Calculated properties

the gas-phase reaction HfI4 + cyclo[OSiH2OSiH2OSiH2OSiH2] → Hf(OSiH2OSiH2OSiH2OSiH2I)I3, second reactant: a molecular model of a siloxane ring of four Si; surface modeled: silica by ωB97M-V//ωB97X-D3(BJ) (remark: not checked against measurements; the new group bends back onto the metal, which a surface may not allow; the bond is only partly broken in the product) → heat of reaction ΔH at 298 K -9.8 kJ/mol, free enthalpy of reaction ΔrG at 100 °C and 1 bar 57.6 kJ/mol, free enthalpy of reaction ΔrG at 200 °C and 1 bar 75.9 kJ/mol, free enthalpy of reaction ΔrG at 300 °C and 1 bar 93.9 kJ/mol, free enthalpy of reaction ΔrG at 400 °C and 1 bar 111.7 kJ/mol
LiF(100), reaction LiBr* → Li vacancy + LiBr(g) at a top Li atom (originally bonded to 5 F), 1.18 nm² cell by r²SCAN+rVV10 (remark: not checked against measurements) → ΔE_des of the etch product 3.33 eV
amorphous HfO₂ with 6.7 OH/nm², bis(ethylcyclopentadienyl)ruthenium adsorbed, 1.19 nm² cell by r²SCAN+rVV10 (remark: crowded by its periodic images; one patch of a glass that a learned potential made) → adsorption-induced change in cell dipole moment, positive with the positive end outward 0.04 e Å, ZPE correction to the adsorption energy 0.02 eV, harmonic ΔS of adsorption at 250 °C and 1 bar -185 J/(mol K)
adsorbate-free W(110), surface W atom (bonded to 10 W, and to O of the adsorbate; 0.1 Å above the adsorbate-free surface's top heavy atom; one of 6 alike) beside intact adsorbed RuO4, coverage 0.88 per nm² by r²SCAN ΔSCF on r²SCAN+rVV10 geometries (remark: its lab check passed, but had no case like this; partly dissociated, with a bond stretched by over 18%; at best metastable, as a reacted form is lower) → Fermi-referenced W 4f7/2 XPS binding energy calibrated to a single measured peak 31.40 eV, W 4f7/2 core-level shift with respect to the substrate line 0.01 eV, initial-state component of the W 4f7/2 binding energy shift with respect to the substrate line 0.20 eV, ΔBE_final(W 4f7/2) vs. substrate peak -0.19 eV
interstitial H near the interface of nitrided SiO2 on 4H-SiC(11-20), 6.8 Å into the 4H-SiC from interface 2, bonded to 1 C at charge +1, bonded to 4 Si at charge -1 by HSE06 (remark: one site in one model; this method missed its lab check) → effective electron correlation energy, U_eff, of the defect in charge state 0 -1.15 eV
tetragonal P42/nmc Hf₀.₅Zr₀.₅O₂ with Y substituting 6.25% of the cation sites and charge-compensating vacancies on 1.56% of the O sites, clamped to the polar phase's (111) plane at +2% biaxial strain, in its own lowest orientation, one quasi-random Hf15Zr15Y2O63 cell by r²SCAN+rVV10 (remark: the tetragonal cell is distorted, and is tetragonal only on average) → mass density ρ 7.956 g/cm^3, effective polar phonon frequency 229 1/cm
tetragonal (P42/nmc) ZrO2 with Ta on 6.25% of the cation sites and N on 3.12% of the anion sites, stress-free, one quasi-random Zr30Ta2O62N2 cell by r²SCAN+rVV10 (remark: this method missed its lab check) → one third of the trace of the static dielectric tensor at fixed strain 50.6, lowest principal static κ at fixed strain 19.3, median principal value of the static relative permittivity tensor, constant strain 60.4, largest eigenvalue of the static dielectric tensor at fixed strain 72.0
4H-silicon carbide [P6₃mc], W_{Si} center, 4H polytype, quasi-cubic (k) Si site, neutral, 2 unpaired electrons, 1e20 defects/cm³, averaged over directions by HSE06 (partly with r²SCAN force constants) + T-matrix and Boltzmann transport (remark: the same calculation in r2SCAN missed its lab check; leaves out scattering by the defect's spin or reorientation; from a small supercell, whose images affect the defect strongly) → lattice thermal conductivity suppression (1 − κL/κL,0) at room temperature 70 %, increase in thermal resistivity at room temperature 5.0 m K/kW